Compound	Case	Method	Net spin moment of the cell [μB]	Largest spin moment on one atom [μB]
β-tin(IV) nitride	C_{N} defect (site 1 of 2), 6.25% C	LDA	0.955	0.582